First-principles data

The reaction S-S + HBr → S-Br + H-S of one molecule with one S-S bond in vitreous GeS2 (at one 2.06 Å bond picked as typical, with the attacked S bonded to 2 S, and the leaving S to 1 S and 1 Ge at an angle of 96° to the bond, before the molecule comes) was studied in r²SCAN+rVV10 (remark: a learned potential made the glass), where its net charge on the attacked S by Bader partitioning equals 0.02 e and its atoms-in-molecules (AIM) net charge of the leaving sulfur equals -0.35 e.